DFT results

crystal & case & method & remark & transition level above valence band of Ge (+1/0) [eV] & transition level above valence band of Ge (0/-1) [eV] \\
\hline
near-interface Ge dangling bond backed by three Ge, GeO$_{2}$ on Ge(110) & 0.7 Å into the Ge from interface 2 & r2SCAN & one site in one model; one charge is only metastable; the same calculation in HSE06 failed its lab check on Si and SiC & -0.39 & -0.04 \\